Computed values

r2SCAN+U predicts that HfTiVO₆ (No. 102) has an E_f of -3.17 eV atom⁻¹.
r2SCAN predicts that Pb2Re2O9 (C2/c) has an E_f of -1.62 eV atom⁻¹.
r2SCAN gives Ni₂(AsO₄)Cl (No. 141) an E_f of -1.18 eV atom⁻¹.
r2SCAN gives Mn₅Fe₂H₁₃ (No. 2) an E_f of -0.06 eV atom⁻¹.
r2SCAN+rVV10 gives BiNOF₆ (No. 1) (no spin) an E_f of -1.58 eV atom⁻¹.
r2SCAN+rVV10 gives Nb3As2Te2 (R3m) an E_f of -0.65 eV atom⁻¹.
HSE06+D3 gives AuSiAs (No. 148) an E_f of 0.13 eV atom⁻¹.
HSE06 gives thortveitite-type Sc₂Si₂O₇ an E_f of -3.33 eV atom⁻¹.
r2SCAN+rVV10 gives PdO₂ (No. 60) an E_f of -0.48 eV atom⁻¹.
HSE06 predicts that Ga₂GeSe (No. 160) has an E_f of -0.28 eV atom⁻¹.
r2SCAN+rVV10 predicts that Bi₂S₅ (No. 40) has an E_f of -0.20 eV atom⁻¹.
r2SCAN predicts that Sr₆Mg₂₃In (No. 225) has an E_f of -0.08 eV atom⁻¹.
r2SCAN+rVV10 predicts that MgRhBi (No. 14) has an E_f of -0.31 eV atom⁻¹.
r2SCAN predicts that CsCuPTeSe₂ (No. 14) has an E_f of -0.55 eV atom⁻¹.
r2SCAN gives Cs₂NaAs₃O₉ (No. 146) an E_f of -1.63 eV atom⁻¹.
HSE06 gives Ca2PtH2 (P-3m1) an E_f of -0.57 eV atom⁻¹.
r2SCAN predicts that NaMo2O4 (P-1) has an E_f of -2.05 eV atom⁻¹.
r2SCAN gives Sc₅Hf₂N₇ (No. 12) an E_f of -2.18 eV atom⁻¹.
r2SCAN gives ZrW₂N₄ (No. 26) an E_f of -1.09 eV atom⁻¹.
r2SCAN gives Zr₆RuOs₂ (No. 140) an E_f of -0.40 eV atom⁻¹.
r2SCAN+U predicts that BaMn₂VO₄(AsO₄) (No. 73) has an E_f of -2.35 eV atom⁻¹.
r2SCAN predicts that Ba₃ZrSnO₆ (No. 167) has an E_f of -2.77 eV atom⁻¹.
r2SCAN predicts that Ba₂BiZnO₆ (No. 225) has an E_f of -1.90 eV atom⁻¹.
HSE06 predicts that ordered Hf₀.₅Ti₀.₅SnO₃ (No. 146) has an E_f of -2.50 eV atom⁻¹.